Computed values

A complex of W replacing Hf and Ca replacing Hf in monoclinic HfO₂ (P2₁/c, No. 14) (charge -1, spin 1/2, about C1 symmetry, nucleus: O with 1 W at 1.91 Å, 1 Hf at 2.03 Å and 1 Ca at 2.22 Å, 1.91 Å from the atom with the most spin) was studied in HSE, where its isotropic ¹⁷O HFCC equals 1.91 MHz, its anisotropic ¹⁷O hyperfine coupling constant b (A∥ = a + 2b) equals -4.53 MHz, its Voronoi spin population of the atom equals 0.025 electrons and its p-orbital spin population in the atom's PAW sphere equals 0.005 electrons.
Within rev-vdW-DF2, an adlayer of cod on Al/Cu-terminated η2-CuAl(001) (axes b < c < a) (1.23 nm² cell, cod: 1,5-cyclooctadiene) (remark: the surface itself rearranges) is found to have a work function Φ at 3.2 nm⁻² of 4.15 eV and a mean atoms-in-molecules (Bader) net charge per adsorbate at 3.2 per square nanometre of -1.00 e.
Within GGA-PBEsol, Si3N4 (P31c) (α-Si3N4-type structure, in tension along [2-1-10], other stresses relaxed) (remark: the same calculation in r2SCAN missed its lab check) is found to have a theoretical tensile strength, taken at the first true-stress peak of 47.3 GPa.
Within HISS, a complex of an O interstitial and W replacing In in InGaZnO₄ (P2/m, No. 10) (ordered cation arrangement, at the In site with 6 O nearest neighbours, mean distance 2.19 Å, net magnetization 0 μB in charge state +1 and 1 μB in charge state 0, metastable structure in charge state +1) (remark: this method missed its lab check) is found to have an E(+/0) - E_VBM of 3.13 eV and an E_CBM - E(+/0) of 0.91 eV.
Within r2SCAN on HSE06 geometries, a complex of S replacing O and Na replacing Zn in wurtzite ZnO (P6₃mc, No. 186) (charge 0, spin 1/2, about C3v symmetry, nucleus: Zn with 4 O at 1.96 to 1.98 Å, 4.58 Å from the atom with the most spin, mean of 6 alike) (remark: this charge is never the stable one; the isotropic part lacks core polarization) is found to have a ⁶⁷Zn Fermi contact parameter a of -2.98 MHz and a ⁶⁷Zn dipolar hyperfine coupling T (A∥ = a_iso + 2T) of 0.31 MHz.
Within ωB97X-D3(BJ), gaseous Hf(OSiF(OSiH3)2)(MeCp)2(CH3) is found to have a molecular dipole moment of 3.32 D.
Within r2SCAN with semicore states, a Zn atom (bonded to 5 O at 1.95 to 2.36 Å) in non-crystalline Ga-Zn oxide of metal composition Ga:Zn = 2:1 (quenched structure 3, no defects) (remark: such values missed their lab check; a learned potential made the glass) is found to have a ⁶⁷Zn quadrupole coupling constant (C_Q) of -15.6 MHz.
Within rev-vdW-DF2, loss of one H atom from adsorbed CHCHNH to the surface, forming CHCHN* and H*, on Al-terminated NiAl(100) is found to have a TS N···H distance (bond cleavage) of 1.51 Å, an imaginary frequency of the transition state (magnitude, rigid slab) of 1548 1/cm, a net Bader charge of the adsorbate at the transition state of -2.38 e and a zero-point energy correction to the forward activation energy of -0.23 eV.
The band of the Si-B stretch of BH2 bonded to Si (one mode per cell) at the reacting site after the step BH3(g) → BH2* + H* (at the two atoms of one dimer (bare Si and bare Si)) on pristine Si(001)(2×1) (2.4 nm² per periodic cell) was studied in r2SCAN+rVV10 (remark: the product may have lower forms), where its average interatomic distance in the bonds that stretch equals 1.945 Å and its bond-parallel Cartesian force constant k_∥ between the two bonded atoms equals 13.2 eV/Å².
water attack on the SiN_x model cluster Si(NH₂)₂(OH)-NH₂ in the aqueous phase with rupture of the Si–N bond (3 further explicit waters, in pure water, a second alternative to the lowest path found, associative path) was studied in ωB97M-V/C-PCM//B3LYP-D4 (remark: this method missed its lab check; ωB97M-V's Si-N barriers are far below those from measured etch rates), where its overall free-energy barrier ΔG‡ (25 °C, largest climb from the reactants or any earlier minimum) equals 72.7 kJ/mol.
Within optB86b-vdW on r2SCAN geometries, Ag on C's site in MoC (P-6m2) (remark: not checked against measurements) is found to have a dissolution energy of Ag with bulk Ag and diamond as reference states of 8.68 eV.
Within harmonic transition-state theory on RPBE//rev-vdW-DF2, the reaction Si3H8* → SiH3SiH2SiH2* + H* on Si-terminated MnP-type RhSi(011) (axes b < a < c) precovered with 4.4 PF3 per nm² (slab cell with a surface area of 1.58 nm²) (remark: the saddle has no imaginary mode on a rigid slab; any barrier to entering the layer is left out) is found to have a log10 of the unblocked reaction probability per gas-surface encounter at 300 °C (no blocking by the layer) of -14.8.
The reaction Si-Si + HBr → Si-Br + H-Si of one molecule with one Si-Si bond in hydrogenated amorphous silicon-carbon alloy (a-SiC:H) with 42 at.% H (model composition Si₄₀C₄₄H₆₀) (at one 2.39 Å bond picked for a low transition state, for a low product and as typical, with the attacked Si bonded to 2 C and 2 Si, and the leaving Si to 1 H, 2 C and 1 Si at angles of 98°, 116° and 116° to the bond, with the molecule beside it, before it reacts) was studied in r2SCAN+rVV10 (remark: the glass is a bond-switching model), where its interatomic distance between the attacked and leaving silicon atoms equals 2.38 Å, its Si(attacked)–Br(molecule) distance equals 4.91 Å, its separation between the incoming molecule's Br and the transferred H equals 1.48 Å and its distance between the leaving Si and the transferred H equals 6.24 Å.
Ge replacing Al in ordered In₀.₂₅Al₀.₇₅P (P-43m, No. 215) (alloy with an ordered atomic arrangement) was studied in HSE, where its Ge–P nearest-neighbour bond length for charge +1 equals 2.36 Å and its displacement of Ge from the lattice site in charge state +1 equals 0.01 Å.
Within r2SCAN+rVV10, the etch step HBr(g) → Br (on 2 La) + H (on 1 OH) (HBr splitting its H-Br bond, starting over La and O) on hydroxylated hexagonal La2O3(0001), with 10.0 OH per nm² (A_cell = 1.20 nm²) (remark: the surface has many forms, and lower ones may exist; the surface is metastable, as it has a lower form) is found to have a ΔE_ZPE for forming the product from the separated reactants of 0.15 eV.
Within binary-encounter-Bethe (BEB) theory on G0W0 levels//ωB97X-D3(BJ), gaseous TeHPh (name: hydrido(phenyl)tellurium) (remark: not checked against measurements) is found to have a total ionisation cross section σ_ion for 10 eV electrons of 0.823 Å², a total ionisation cross section σ_ion for 12 eV electrons of 2.28 Å², a total ionisation cross section σ_ion for 15 eV electrons of 4.96 Å², a total ionisation cross section σ_ion for 20 eV electrons of 9.38 Å², a total ionisation cross section σ_ion for 30 eV electrons of 15.3 Å² and a total ionisation cross section σ_ion for 50 eV electrons of 19.5 Å².
the splitting of adsorbed SiH₄ into adsorbed SiH₃ and one hydrogen adatom on Si-terminated TaSi₂(10-12) with silicon predeposited at an areal density of 11.8 atoms/nm² (slab cell with a surface area of 1.53 nm²) was studied in RPBE//rev-vdW-DF2 (remark: it binds differently on the clean surface), where its E_TS(covered) − E_TS(clean), both relative to the gas phase equals 0.83 eV.
Within r2SCAN with semicore states, a Ga atom (bonded to 4 O at 1.80 to 1.88 Å) (the lower in coupling of 2 such) in non-crystalline Ga-Zn oxide of metal composition Ga:Zn = 1:1 (quenched structure 7, no defects) (remark: such values missed their lab check; a learned potential made the glass) is found to have a ⁷¹Ga quadrupolar coupling constant C_Q of -21.4 MHz.
Within LC-ωPBE-D3(BJ)/SMD//B3LYP-D4, the aqueous Si-H bond oxidation of Si(OH)₃-H by H₂O₂ (with HCl) (3 more explicit waters, c(etchant) = 1 mol/L, etchant preassembled, oxidation in multiple steps) (remark: this method missed its lab check) is found to have an overall free-energy barrier ΔG‡ (25 °C, largest climb from the reactants or any earlier minimum) of 126.4 kJ/mol and a log10(k_Eyring/s⁻¹) per bond at 25 °C with 1 mol/L pre-associated etchant of -9.4.
A complex of Ta replacing Zr and Sr replacing Zr in baddeleyite (ZrO₂) (charge 0, spin 1/2, about C1 symmetry, nucleus: Sr with 7 O at 2.33 to 2.47 Å, part of the defect, 2.38 Å from the atom with the most spin) was studied in HSE (remark: this charge is never the stable one; the isotropic part lacks core polarization), where its isotropic ⁸⁷Sr hyperfine coupling constant equals -16.2 MHz and its axial hyperfine constant b(⁸⁷Sr) (with A∥ = a + 2b) equals -5.10 MHz.
Within r²SCAN, substitutional C on an O site near the amorphous HfO₂/amorphous InGa₃Zn₂O₈ interface (6.8 angstroms inside the InGa₃Zn₂O₈ (amorphous) from interface 2) (remark: one site in one model; shallow levels aren't counted; the defect moves or rebonds away from this site) is found to have a charge state stable throughout the band gap of amorphous InGa₃Zn₂O₈ of 6 e.
Within r2SCAN+rVV10, initially bare Si-Co-Si-trilayer-terminated CoSi₂(111) after adsorption of 8.2 Br per nm² (1.10 nm² slab cell) (remark: from a provisional projection) is found to have a ⟨ICOHP⟩ of intact Si–Co back bonds, before modification, surface Si sites taking up 1 added Br of -2.43 eV and a post-modification mean ICOHP of surviving back bonds to Co at surface Si bonded to 1 added Br of -1.72 eV.
Within r²SCAN, GaSb (F-43m, No. 216) (constant hydrostatic P = −2 GPa, (111)[11-2] shear, other σ_ij relaxed, stress and strain referenced to the state under P alone) is found to have a shortest interatomic distance d(Ga–Sb) at the highest stress for pairs that were neighbours before straining of 2.68 Å and a maximum Ga–Sb bond length at peak stress (bonds as defined in the unstrained crystal) of 2.79 Å.
Within B3LYP-D4/C-PCM, the second intermediate in the aqueous cleavage of the Zr-N bond of Zr(OH)3-NHZr(OH)3 (a cluster model of the oxidised surface of a nitride of Zr) by HF2⁻ (3 further explicit waters, etchant at 1 mol/L, a path on which the metal first binds the new group; at this point: with the bond whole and a new group other than water on the metal) is found to have a Zr(central)–N(leaving) bond length of 2.253 Å.